Calculated properties

strained cells' stresses (r2SCAN) run on Zn2Si2SbAs3 (C2), temperature: 600, bands: hse06, carriers: holes, doping: 19 finished: longitudinal modulus, as AMSET was given it = 129 GPa
strained cells' stresses (r2SCAN+rVV10) run on LaGeSe3 (P21/c) finished: longitudinal modulus, as AMSET was given it = 76 GPa
strained cells' stresses (r2SCAN+rVV10) run on BaSiN2 (Cmce) finished: longitudinal modulus, as AMSET was given it = 164 GPa
strained cells' stresses (r2SCAN) run on SrNb8O14 (Pbam), temperature: 600, bands: hse06, carriers: electrons, doping: 19 finished: longitudinal modulus, as AMSET was given it = 334 GPa